Calculated properties

According to DFT (PBE), CoNi3SiPb3 (Pm) has a computed Eg of 0.00 eV.